Sc4IrGa3 [P4/mmm], 193Ir Mössbauer spectrum by r²SCAN -> isomer shift against Ir metal (Ir) 1.32 mm/s
TiTa5Ir2 [P-4m2], 193Ir Mössbauer spectrum by r²SCAN -> isomer shift against Ir metal (Ir) 1.52 mm/s
Co4Ni15Ir [P4/mmm], 193Ir Mössbauer spectrum by r²SCAN -> isomer shift against Ir metal (Ir) 0.66 mm/s
CsFeIrO6 [P312], 193Ir Mössbauer spectrum by r²SCAN -> isomer shift against Ir metal (Ir) 1.77 mm/s
LaIrCuGa5 [Imm2], 193Ir Mössbauer spectrum by r²SCAN -> isomer shift against Ir metal (Ir) 0.21 mm/s
Fe5Rh4Ir [P4/mmm], 193Ir Mössbauer spectrum by r²SCAN -> isomer shift against Ir metal (Ir) -0.06 mm/s
NiAs-type IrSb, 193Ir Mössbauer spectrum by r²SCAN -> isomer shift against Ir metal (Ir) -0.59 mm/s
Zr4IrGa [I422], 193Ir Mössbauer spectrum by r²SCAN -> isomer shift against Ir metal (Ir) 2.19 mm/s
FeCoIr2 [P4/mmm], 193Ir Mössbauer spectrum by r²SCAN -> isomer shift against Ir metal (Ir) 0.51 mm/s
LaIrZn2Al [Imm2], 193Ir Mössbauer spectrum by r²SCAN -> isomer shift against Ir metal (Ir) 1.26 mm/s
Sr6IrAu [C2/m], 193Ir Mössbauer spectrum by r2SCAN+rVV10 -> isomer shift against Ir metal (Ir) 2.86 mm/s
Sc3IrO [Pm-3m], 193Ir Mössbauer spectrum by r²SCAN -> isomer shift against Ir metal (Ir) 1.16 mm/s, quadrupole splitting (Ir) 0.00 mm/s
Ca2IrGa [R3m], 193Ir Mössbauer spectrum by r2SCAN+rVV10 -> isomer shift against Ir metal (Ir) 1.34 mm/s
C14H20ClIrN2S [P-1], 193Ir Mössbauer spectrum by r2SCAN+rVV10 -> isomer shift against Ir metal (Ir) -0.33 mm/s
YTiTaIr2 [I-4m2], 193Ir Mössbauer spectrum by r²SCAN -> isomer shift against Ir metal (Ir) 2.77 mm/s
CaIrGa2Al2 [Pmma], 193Ir Mössbauer spectrum by r²SCAN -> isomer shift against Ir metal (Ir) 0.59 mm/s
ErIr2Si2 [I4/mmm], 193Ir Mössbauer spectrum by r²SCAN -> isomer shift against Ir metal (Ir) -0.06 mm/s
LaIrSn2 [Immm], 193Ir Mössbauer spectrum by r²SCAN -> isomer shift against Ir metal (Ir) -0.34 mm/s
TiMnIrAl [I-4m2], 193Ir Mössbauer spectrum by r²SCAN -> isomer shift against Ir metal (Ir) 0.99 mm/s
IrBe5 [F-43m], 193Ir Mössbauer spectrum by r²SCAN -> isomer shift against Ir metal (Ir) 0.27 mm/s, quadrupole splitting (Ir) 0.00 mm/s
Ca2Ir2Al3 [C2/m], 193Ir Mössbauer spectrum by r²SCAN -> isomer shift against Ir metal (Ir) 1.01 mm/s
La4IrGe [P2_1/m], 193Ir Mössbauer spectrum by r²SCAN -> isomer shift against Ir metal (Ir) 2.89 mm/s
IrGe2 [C2/m], 193Ir Mössbauer spectrum by r²SCAN -> isomer shift against Ir metal (Ir) -0.20 mm/s
Ag3IrI2Cl6 [C2/m], 193Ir Mössbauer spectrum by r2SCAN+rVV10 -> isomer shift against Ir metal (Ir) -1.38 mm/s